compound	space group	case	functional	remark	result
HgS3SeZn3	R3m	neutral Se_S (site 5 of 6), vs. pure elements, 48 atoms/cell	mBEEF	doubtful: it includes the strain energy of another functional's geometry	ΔEf 0.28 eV
Ge3Ta5Ti	R3	-	MS1	-	cell volume per atom 17.5 Å^3/atom
Cu2HgSnSSe3	Cm	Cl substituting for Se (site 1 of 2), 1 in 12	DFT (LDA)	doubtful: it includes the strain energy of another functional's geometry	ΔE_sub -0.03 eV
RaFAt	P4/nmm	(100) surface, 9.6 Å film	DFT-PBEsol	-	surface energy 0.32 J/m2
Al2As5GaIn2 (010) surface	Imm2	slab thickness = 4.1 Å	DFT (r2SCAN)	-	surface energy 0.57 J/m2
ScSnSr	-	(100) slab, film thickness ~7 Å, plane indexed on the ordered lattice, Mn replacing the outermost Sc atoms	DFT (r2SCAN)	-	work function Φ 3.10 eV
BaCo2Ga5	Immm	(100) surface, 10.1 Å film	DFT-PBEsol	-	D(E) averaged from about 0.2 eV below to about 0.2 eV above EF 0.679 states/eV per atom
FePt8	I4/mmm	-	MACE-MPA-0 (machine-learned potential)	-	bulk elastic modulus 253 GPa
Mo2Nb3W (100) surface	Cmmm	slab thickness = 4.5 Å	DFT-PBEsol	doubtful: the cells may differ in a second way, such as a distortion that only some of them made, so their differences needn't come from the stated change	surface energy 2.86 J/m2
LuO6Sr2W	C2/m	neutral Sr_i, vs. pure elements, 30 atoms/cell	DFT-PBEsol	doubtful: two programs disagree under PBEsol	ΔEf 4.90 eV
MoTaW6	Cmmm	Cr_Mo, sublattice concentration 1/4	DFT-PBEsol	-	ΔE_sub 0.51 eV
chalcopyrite AgInS2	I-42d	Re substituting for In, 1 in 8	PET-OMAD-S (machine-learned potential)	-	ΔE_sub 3.21 eV